Simulation summary

Compound  System  Functional  Remark  Lattice parameter a [angstrom]  b-axis lattice parameter [angstrom]  Unit-cell dimension along the c axis [angstrom]
Hf0.5Zr0.5O2 (polar orthorhombic, No. 29) doped with Y and W on 12.5% and 6.25% of the cation sites respectively  relaxed lattice parameters and positions (zero stress), one Hf13Zr13Y4W2O64 SQS, no configurational averaging  GGA-PBEsol  not checked against measurements  5.274  5.064  5.086
polar o-Hf0.5Zr0.5O2 with 3.12% of the cations replaced by Sr and 1.56% of the O sites left vacant as compensation  (111) thin film under -1% biaxial strain, one quasirandom Zr16Hf15SrO63 supercell  r²SCAN  not checked against measurements  5.252  5.041  5.086